Computed values

Compound; System; Theory; Remark; ε_vert(-2→-1) − E_VBM(monoclinic HfO₂) [eV]; Franck-Condon relaxation energy in charge state -1 after the vertical transition from -2 [eV]; ΔQ (-1/-2) [amu^½ Å]
Hf on Si's site near the interface of monoclinic HfO2(001) on amorphous SiO2; 1.6 Å into the amorphous SiO2 from interface 2, at a site bonded to 4 O; HSE06; "one site in one model; one charge is only metastable; includes a wider rearrangement of the stack; not converged with the cell's size; this method missed its lab check; includes rebonding"; 4.81; 0.92; 5.5